* methylated a-SiO2 (SiOCH model) with 2.8 Si-CH3 and 1.4 OH per nm², trimethylaluminium adsorbed, 1.45 nm² periodic slab model: HSE06-D3(BJ)//r2SCAN+rVV10 (remark: not checked against measurements; one patch of a glass that a learned potential made; the slab may have a lower form) molecular E_ads, negative for exothermic adsorption -1.03 eV